{"compound": "AsCuLi2", "space_group": "F-43m", "method": "B3LYP", "calculated band gap [eV]": 1.80}
{"compound": "CuAl4InO8", "space_group": "R3m", "method": "LDA", "calculated band gap [eV]": 0.47}
{"compound": "In2Ga3P4Sb", "space_group": "R3m", "system": "+1.6% biaxial strain in the (0001) plane, other dimensions held", "method": "PBE0", "calculated band gap [eV]": 0.91}
{"compound": "NbO4Sb", "space_group": "Cmc2_1", "system": "ε_biax = -0.8% in the (001) plane", "method": "HSE", "calculated band gap [eV]": 3.33, "experiment": "unstrained NbO4Sb (Pna21): band gap 3.1 eV (powder)"}
{"compound": "CuPdSb2", "space_group": "P-3m1", "method": "HISS", "calculated band gap [eV]": 0.00}
{"compound": "Ga3Al2P3Sb2", "space_group": "Imm2", "system": "-3% biaxial strain in the (001) plane, other dimensions held", "method": "HSE", "calculated band gap [eV]": 0.71}
{"compound": "Ir4La4NiPd", "space_group": "C2/m", "method": "HSE", "calculated band gap [eV]": 0.00}
{"compound": "Ag2P2O7", "space_group": "C2/m", "system": "+3.38% shear strain between [001] and [010]", "method": "r²SCAN", "remark": "doubtful: the gap is so narrow that the bands may be crossed or inverted", "calculated band gap [eV]": 0.03}
{"compound": "La4Zr", "space_group": "R-3m", "system": "under 2 GPa", "method": "LDA", "calculated band gap [eV]": 0.00}
{"compound": "Ag4CaP2", "space_group": "Cmmm", "method": "GGA-PBEsol", "calculated band gap [eV]": 0.00}
{"compound": "SiO2", "space_group": "C2", "method": "N12", "calculated band gap [eV]": 6.19, "experiment": "SiO2 (quartz, P3121): band gap 9.0 eV (approximate)"}
{"compound": "As2Mg", "space_group": "I4_122", "system": "under 2 GPa", "method": "DD-RSH-CAM", "calculated band gap [eV]": 1.46}
{"compound": "PbTi2Zn", "space_group": "P4/mmm", "system": "with the lattice vectors of Ti2ZnGa", "method": "HSE", "calculated band gap [eV]": 0.00}
{"compound": "CNb2", "space_group": "P-3m1", "method": "MS1", "calculated band gap [eV]": 0.00, "experiment": "NbC0.5 (alloy, orthorhombic): band gap 0 eV (a metal, no gap)"}
{"compound": "Hf2Mo", "space_group": "I4/mmm", "method": "GGA-PBEsol", "calculated band gap [eV]": 0.00}
{"compound": "Al2N4ScY", "space_group": "C2/m", "method": "RS-DDH", "calculated band gap [eV]": 1.71}